According to r2SCAN, CuGaSe2–27% CuGaS2 solid solution with 10^18 cm⁻³ P doping, grown at 950 °C (Cu share 0.9, anion share 0.5) has a supersaturation of -0.165 eV.
At the HSE (33% exact exchange) defect and phase energies in mass action level, a crystal of GaP with magnesium doping of 10^17.35 per cm³, thermally annealed at 550 °C following 900 °C growth at anion share 0.4 under hydrogen at 10^−1 bar shows a supersaturation of -0.278 eV.
According to HSE (33% exact exchange) defect and phase energies in mass action, a crystal of ZnTe with lithium doping of 10^16 per cm³, thermally annealed at 500 °C following 560 °C growth at anion share 1 under hydrogen at 10^−1 bar has a supersaturation of -0.831 eV.
At the HSE (33% exact exchange) defect and phase energies in mass action level, InP containing 10^16.8 Zn atoms/cm³, grown at 620 °C and anion richness 0.8 (0 = anion-poor, 1 = anion-rich) shows a supersaturation of -0.156 eV.